{"compound": "TaPd", "space_group": "No. 129", "method": "LDA", "density of states within about 0.4 eV of the Fermi level [states/eV per atom]": 0.542}
{"compound": "Ti10VCr", "space_group": "No. 189", "system": "superlattice with 2/2 periodicity", "method": "PBEsol", "density of states within about 0.4 eV of the Fermi level [states/eV per atom]": 1.429, "spin polarisation near the Fermi level [%]": 6.77, "largest spin moment on one atom [μB]": 1.656}
{"compound": "LiCu2Pd2In", "space_group": "No. 44", "system": "superlattice with 1/1 periodicity", "method": "PBEsol", "density of states within about 0.4 eV of the Fermi level [states/eV per atom]": 0.315}
{"compound": "Mo2Ni3Pt3", "space_group": "No. 166", "system": "superlattice with 2/2 periodicity", "method": "r²SCAN", "density of states within about 0.4 eV of the Fermi level [states/eV per atom]": 1.239}
{"compound": "La2Pt2CuAuZn4", "space_group": "No. 115", "system": "superlattice with 1/1 periodicity", "method": "WC", "density of states within about 0.4 eV of the Fermi level [states/eV per atom]": 0.555}
{"compound": "Nb4FeCu", "space_group": "No. 127", "system": "superlattice with 2/2 periodicity", "method": "PBEsol", "density of states within about 0.4 eV of the Fermi level [states/eV per atom]": 1.118}
{"compound": "Ta4CuGa", "space_group": "No. 97", "method": "v2-sregTM", "density of states within about 0.4 eV of the Fermi level [states/eV per atom]": 0.703}
{"compound": "LiIr2Sn2", "space_group": "No. 59", "method": "revTPSS", "density of states within about 0.4 eV of the Fermi level [states/eV per atom]": 0.405}
{"compound": "VWB4", "space_group": "No. 51", "system": "superlattice with 2/2 periodicity", "method": "PBEsol", "density of states within about 0.4 eV of the Fermi level [states/eV per atom]": 0.449, "shear modulus (Hill average) [GPa]": 191.3, "Young's modulus (Hill average) [GPa]": 478.5, "Poisson's ratio (Hill average)": 0.251, "longitudinal speed of sound in a polycrystal [km/s]": 7.833, "transverse speed of sound in a polycrystal [km/s]": 4.518}
{"compound": "Zr2Sn2S4Se3Te", "space_group": "P3m1", "system": "2 + 2 superlattice", "method": "rev-vdW-DF2", "density of states within about 0.4 eV of the Fermi level [states/eV per atom]": 0.244}
{"compound": "LaYCd6", "space_group": "No. 123", "system": "superlattice with 3/3 periodicity", "method": "r²SCAN", "remark": "doubtful: the k-mesh, or the interpolation on it, may be too coarse", "density of states within about 0.4 eV of the Fermi level [states/eV per atom]": 0.348}
{"compound": "Sr2CdNBi", "space_group": "P4/mmm", "method": "SCAN", "density of states within about 0.4 eV of the Fermi level [states/eV per atom]": 0.188}
{"compound": "Ta2NiRh", "space_group": "Pmm2", "system": "3 + 3 superlattice", "method": "HSE06", "density of states within about 0.4 eV of the Fermi level [states/eV per atom]": 0.638}
{"compound": "Hf4ZrTiN2", "space_group": "No. 65", "system": "superlattice with 1/1 periodicity", "method": "r²SCAN", "density of states within about 0.4 eV of the Fermi level [states/eV per atom]": 0.556}
{"compound": "BaSrMg2Si2", "space_group": "No. 99", "method": "LDA", "density of states within about 0.4 eV of the Fermi level [states/eV per atom]": 0.185}
{"compound": "Hf2Rh3", "space_group": "No. 139", "method": "PBEsol", "density of states within about 0.4 eV of the Fermi level [states/eV per atom]": 0.619}
{"compound": "Fe3AlSiGe", "space_group": "No. 123", "system": "superlattice with 1/1 periodicity", "method": "MS2", "density of states within about 0.4 eV of the Fermi level [states/eV per atom]": 0.463}
{"compound": "CrCoCuIn", "space_group": "No. 129", "system": "superlattice with 1/1 periodicity", "method": "WC", "density of states within about 0.4 eV of the Fermi level [states/eV per atom]": 0.907, "spin polarisation near the Fermi level [%]": 47.07, "largest spin moment on one atom [μB]": 2.341, "magnetocrystalline anisotropy (positive for an easy axis) [meV/atom]": 0.081, "magnetocrystalline anisotropy per volume (positive for an easy axis) [MJ/m³]": 0.960, "orbital moment of the most magnetic element [μB]": -0.018}
{"compound": "MgIrRuCoC", "space_group": "No. 25", "system": "superlattice with 2/2 periodicity", "method": "HSE06", "density of states within about 0.4 eV of the Fermi level [states/eV per atom]": 0.315}
{"compound": "Zr2Ti2Mn3Rh", "space_group": "No. 123", "system": "superlattice with 4/4 periodicity", "method": "WC", "density of states within about 0.4 eV of the Fermi level [states/eV per atom]": 1.053, "spin polarisation near the Fermi level [%]": -32.36}
{"compound": "TaNbS4", "space_group": "No. 160", "system": "superlattice with 1/1 periodicity", "method": "LDA", "density of states within about 0.4 eV of the Fermi level [states/eV per atom]": 0.534, "shear modulus (Hill average) [GPa]": 42.39, "Young's modulus (Hill average) [GPa]": 102.6, "elastic constant C11 [GPa]": 202.4, "elastic constant C12 [GPa]": 50.53, "elastic constant C13 [GPa]": 11.33}
{"compound": "YPtPdIn", "space_group": "No. 186", "method": "PBEsol", "density of states within about 0.4 eV of the Fermi level [states/eV per atom]": 0.533}
{"compound": "Zr3GaN", "space_group": "No. 63", "method": "PBEsol", "density of states within about 0.4 eV of the Fermi level [states/eV per atom]": 0.604}
{"compound": "ScAlTe2", "space_group": "No. 187", "system": "superlattice with 2/2 periodicity", "method": "r²SCAN", "density of states within about 0.4 eV of the Fermi level [states/eV per atom]": 0.452}
{"compound": "NbVC2", "space_group": "No. 123", "system": "superlattice with 1/1 periodicity", "method": "HISS", "density of states within about 0.4 eV of the Fermi level [states/eV per atom]": 0.364}
{"compound": "La2CoNiCu2Si4", "space_group": "No. 99", "system": "superlattice with 1/1 periodicity", "method": "r²SCAN", "density of states within about 0.4 eV of the Fermi level [states/eV per atom]": 0.501}
{"compound": "Ba3PtPd4Au4", "space_group": "No. 12", "system": "superlattice with 1/1 periodicity", "method": "PBEsol", "density of states within about 0.4 eV of the Fermi level [states/eV per atom]": 0.328}
{"compound": "CrB-type VB", "space_group": "No. 63", "method": "LAK", "density of states within about 0.4 eV of the Fermi level [states/eV per atom]": 0.298}
{"compound": "Al2B2N3Sb", "space_group": "No. 160", "method": "r²SCAN+rVV10", "density of states within about 0.4 eV of the Fermi level [states/eV per atom]": 0.093}
{"compound": "Co3Cu", "space_group": "No. 44", "method": "PBEsol", "density of states within about 0.4 eV of the Fermi level [states/eV per atom]": 1.079, "spin polarisation near the Fermi level [%]": -64.11, "largest spin moment on one atom [μB]": 1.571}
{"compound": "FeCoPt6", "space_group": "Fm-3m", "system": "1 + 1 superlattice", "method": "PBEsol", "density of states within about 0.4 eV of the Fermi level [states/eV per atom]": 1.203, "spin polarisation near the Fermi level [%]": -41.09, "largest spin moment on one atom [μB]": 3.129, "magnetocrystalline anisotropy (positive for an easy axis) [meV/atom]": 0.000, "magnetocrystalline anisotropy per volume (positive for an easy axis) [MJ/m³]": 0.000, "orbital moment of the most magnetic element [μB]": 0.080}
{"compound": "PbSiGe6C2", "space_group": "No. 44", "system": "superlattice with 1/1 periodicity", "method": "PBEsol", "remark": "doubtful", "density of states within about 0.4 eV of the Fermi level [states/eV per atom]": 0.250}